Compound; System; Method; Remark; Ionisation energy [eV]
ordered SnS1.8Se0.2; isolated sheet, biaxially strained in plane by +3%; r²SCAN; doubtful; 6.93